First-principles data

We ran GGA-PBEsol on Si substituting for Co at the asymmetric 61.9° grain boundary (1 -5 5)/(-7 -1 1) (Σ17) in fluorite CoSi2 (lowest-energy configuration found, 1.98 antisites/nm²) (remark: not checked against measurements; a lower structure may exist) and found that its mean segregation energy per antisite atom (segregated state minus substitutional state in bulk CoSi$_{2}$) is -0.88 eV.